DFT results

[HSE06] PtBr4 [Fdd2, No. 43]: theoretical band gap E_g = 0.24 eV
[r²SCAN+D4] LiBi3O4I2 [Amm2, No. 38]: theoretical band gap E_g = 2.30 eV